{"compound": "ferroelectric o-phase (Pca21) ZrO2 (111) layer between two grounded Ru (0001) contacts", "system": "6 cation planes thick, hcp Ru strained to fit the film, abrupt single-domain model, polarization counted from cubic fluorite, polarized from bottom to top, with one O vacancy just under cation plane 2 from the bottom (by its place in the cubic fluorite), on a site that is threefold in the bulk, one per 46 Å², neutral cell", "method": "PBEsol with a finer k-mesh on r2SCAN+rVV10 geometries", "remark": "not checked against measurements; includes a local reversal of the film's polarization; the defect may be spread over several sites; includes a slide or shear of the stack", "VFE (uncorrected, relative to O2 at 0 K) [eV]": 4.56}
{"compound": "a shorted capacitor of polar (Pca21) Hf0.5Zr0.5O2 (111) between Pt(111) electrodes", "system": "6 cation planes thick, ordered alloy, fcc Pt strained to fit the film, abrupt single-domain model, polarization counted from cubic fluorite, polarized from bottom to top, with one O vacancy just under cation plane 2 from the bottom (by its place in the cubic fluorite), on a site that is fourfold in the bulk, one per 45 Å², neutral cell", "method": "PBEsol on r2SCAN+rVV10 geometries", "remark": "not checked against measurements; an electrode reconstructed; includes a local reversal of the film's polarization", "VFE (uncorrected, relative to O2 at 0 K) [eV]": 3.52}
{"compound": "a shorted capacitor of wurtzite Al0.67Sc0.33N (0001) between Ti-ended TiN(111) electrodes", "system": "8 cation planes thick, ordered alloy with zigzag chains of the rarer cation, rock-salt TiN strained to fit the film, abrupt single-domain model, polarized from bottom to top, with one N vacancy in the layer of cation plane 4 from the bottom, one per 55 Å², neutral cell", "method": "r2SCAN+rVV10", "remark": "not checked against measurements; the electrode is strained by up to 5.6%", "VFE (uncorrected, relative to N2 at 0 K) [eV]": 4.97, "Bader electron transfer from the defect to the bottom electrode atoms": 0.22, "Bader electron transfer ΔN (defect → top-electrode atoms)": -0.01}
{"compound": "a shorted capacitor of polar (Pca21) Hf0.5Zr0.5O2 (111) between Ir(111) electrodes", "system": "6 cation planes thick, ordered alloy, fcc Ir strained to fit the film, abrupt single-domain model, polarization counted from cubic fluorite, polarized from bottom to top, with one O vacancy in the outermost layer at the bottom interface, one per 45 Å², neutral cell", "method": "RPBE on r2SCAN+rVV10 geometries", "remark": "not checked against measurements", "VFE (uncorrected, relative to O2 at 0 K) [eV]": 2.42}
{"compound": "short-circuited CoAl(110)/wurtzite AlN(0001)/CoAl(110) capacitor", "system": "8 cation planes thick, CsCl-type CoAl strained to fit the film, abrupt single-domain model, polarized from bottom to top, with one N vacancy in the outermost layer at the top interface, one per 42 Å², neutral cell", "method": "r2SCAN+rVV10", "remark": "not checked against measurements; an energy is sensitive to spin; includes a slide or shear of the stack", "VFE (uncorrected, relative to N2 at 0 K) [eV]": 3.58}
{"compound": "a shorted capacitor of wurtzite AlN (0001) between RuAl(110) electrodes", "system": "8 cation planes thick, CsCl-type RuAl strained to fit the film, abrupt single-domain model, polarized from bottom to top, with one N vacancy in the outermost layer at the top interface, one per 83 Å², neutral cell", "method": "spin-polarized r2SCAN+rVV10 on geometries relaxed without spin", "remark": "not checked against measurements; the electrode is strained by up to 6.2%; an electrode reconstructed", "VFE (uncorrected, relative to N2 at 0 K) [eV]": 3.11}
{"compound": "a shorted capacitor of polar (Pca21) HfO2 (111) between Ru(0001) electrodes", "system": "6 cation planes thick, hcp Ru strained to fit the film, abrupt single-domain model, polarization counted from cubic fluorite, polarized from bottom to top, with one O vacancy just under cation plane 6 from the bottom (by its place in the cubic fluorite), on a site that is fourfold in the bulk, one per 45 Å², neutral cell", "method": "PBEsol with a finer k-mesh on r2SCAN+rVV10 geometries", "remark": "not checked against measurements; the vacancy moved to another sort of site, and these values are for that one", "VFE (uncorrected, relative to O2 at 0 K) [eV]": 3.96}